Within SevenNet-l3i5 (machine-learned potential), Cs2RbBr3 (cesium rubidium bromide) (space group No. 139) is found to have a bulk modulus of 10 GPa.